We ran the study of doping limits (r²SCAN+rVV10, against HSE06's band edges) on MgInPSe (R3m) and found that its n-type Fermi-level pinning position below the conduction band edge is -0.33 eV and its E_pin(p-type) − E_VBM is 0.34 eV.
We ran DFT-r2SCAN on Y4Pt3 (R-3) and found that its shear modulus μ is 23 GPa and its Young's modulus E is 64 GPa.
We ran DFT-r2SCAN on a V5InC2(0 1 3) slab (Immm) and found that its work function Φ is 3.9 eV.
When BeSiSb2 (I-42d) (non-spin-polarized) is calculated with r²SCAN+rVV10, the calculated band gap Eg is 0.6 eV.
When SrMgPd (Pnma) is calculated with DFT-r2SCAN, the magnetic moment per atom is 0.0 μB/atom.
We ran DFT-r2SCAN on VO(AsO4) (P21/c) and found that its formation energy per atom is -1.9 eV atom⁻¹.
When CuBe2GaTe4 (I-42m) is calculated with DD-r²SCANH with spin-orbit coupling, the Eg^dir − Eg (DD-r2SCANH) is 0.69 eV.
We ran DFT-r2SCAN on TaFe2B2 (Pmc21) and found that its highest magnetic moment on any atom is 2.40 Bohr magnetons, its saturation magnetisation μ_0M_s is 0.00 T, its magnitude of the spin polarization at the Fermi level is 0.00 % and its E(lowest non-FM order) − E(FM) is -19 meV per magnetic atom.